[N12] ZnLiAs [P4/nmm]: m_e* = 0.59 m₀
[SCAN0] Al₂TeSSe [Cc]: calculated energy band gap = 4.2 eV
[r²SCAN+rVV10] ReLi₂Br₅Cl [P1] (remark: not the ground state): average volume per atom = 25 Å³ per atom
[HSE06] Li2Cu [I4/mmm], on the lattice of Ag2Cu (remark: without LO-TO splitting): highest phonon wavenumber at q = 0 (without LO–TO splitting) = 321 1/cm